DFT results

According to r²SCAN+rVV10, the etch step HF(g) → F (on 1 Al) + H (on 1 O) (HF splitting its H-F bond, starting over Al and O) on bare α-Al2O3(1-102) (1.22 nm² cell) (remark: charges from the smooth valence density) has a total Bader charge of the gas-derived atoms in the adsorbed product state of -0.17 e.
At the r²SCAN+rVV10 level, the etch step (*O)3HfF + H2O(g) → (*O)2HfF(OH)···*OH (H2O adding across the Hf-O back bond; Hf in place of the reacting Si atom) on (101) surface of α-cristobalite SiO2 with a single-silanol density of 4.9 nm⁻² (1.63 nm² cell) (remark: charges from the smooth valence density) shows a combined Bader charge at the saddle point of the atoms originally in the gas phase of 0.02 e and a total Bader charge of the gas-derived atoms in the adsorbed product state of 0.05 e.
According to r²SCAN+rVV10, the etch step (*N)2(*NH)SiF + H2S(g) → (*N)2SiF(SH)···*NH2 (H2S adding across the Si-N back bond (to *NH)) on (0001) face of beta-Si3N4 carrying 6.0 NH2 and 6.0 NH groups per square nanometer (1.50 nm² cell) (remark: charges from the smooth valence density) has a total Bader charge of the gas-derived atoms in the adsorbed product state of -0.17 e.